First-principles data

Calculations on V<sub>3</sub>WCo<sub>4</sub>Ge<sub>4</sub> (Pm) with SOGGA (remark: doubtful: it includes the strain energy of another functional's geometry) yield a formation energy per atom of -0.35 eV/atom.

Calculations on Al replacing Zn in Zn<sub>2</sub>SiO<sub>5</sub> (Cm) (sublattice concentration 1/8) with SOGGA yield a ΔE<sub>sub</sub> of -3.34 eV.

Calculations on a neutral missing Au atom in Au<sub>4</sub>Ag<sub>4</sub>Sn (I4/mmm) (27-atom supercell) with r2SCAN+SOC yield a mean density of states in a window of roughly ±0.4 eV centred on E<sub>F</sub> of 0.280 states/eV per atom.

Calculations on a neutral Se antisite on the Te site (site 1 of 3) in Pb<sub>7</sub>Se<sub>2</sub>Te<sub>5</sub> (P-1) (28-atom supercell) with DFT-PBEsol yield an average nearest-neighbor outward relaxation at the defect site of -0.099 Å and a largest displacement of a host atom of 0.114 Å.

With DFT-HSE06, we obtain for Gd2ZnO4 (C2/m) a calculated largest gap near E<sub>F</sub> of 4.528 eV, a calculated highest occupied to lowest unoccupied eigenvalue gap of 4.528 eV and a maximum site-projected spin moment of 6.922 Bohr magnetons.

With rev-vdW-DF2, we obtain for CuNCO (P2<sub>1</sub>/m) a c-axis lattice parameter of 5.439 Å, a density ρ of 3.320 g/cm³, an average nearest-neighbour interatomic distance of 1.389 Å and a Cu–neighbour distance averaged over the 2 closest atoms of 1.933 Å.

Calculations on ordered Mo<sub>0.875</sub>W<sub>0.125</sub>N (C2/m) with DFT-HSE06 yield a mean density of states in a window of roughly ±0.4 eV centred on E<sub>F</sub> of 0.290 states/eV per atom.

With DD-PBE0, we obtain for ordered K<sub>0.5</sub>Rb<sub>0.5</sub>LiTe (P4mm) a calculated bandgap of 3.76 eV.

Calculations on Pb5SnS5Te (Cm) with rVV10 yield a calculated largest gap near E<sub>F</sub> of 0.952 eV and a calculated highest occupied to lowest unoccupied eigenvalue gap of 0.952 eV.

With HISS, we obtain for Cl replacing O (next to 1 Cu and 2 Mo) in copper molybdate-III (with 6.25% chlorine) (remark: not the ground state; doubtful: the run may have ended in a false, metastable or unconverged electronic or spin state) a calculated largest gap near E<sub>F</sub> of 2.945 eV, a calculated highest occupied to lowest unoccupied eigenvalue gap of 0.000 eV and a maximum site-projected spin moment of 0.749 Bohr magnetons.

Calculations on Ta substituting for Pt in Pt2B (P63/mmc) (1 in 16) with DFT-r2SCAN yield a mean density of states in a window of roughly ±0.4 eV centred on E<sub>F</sub> of 0.459 states/eV per atom.

With r2SCAN+rVV10, we obtain for Cd replacing Mn (site 2 of 2) in CaMn<sub>2</sub>SnO<sub>6</sub> (R3) (sublattice concentration 1/8) a ΔE<sub>sub</sub> of 1.69 eV.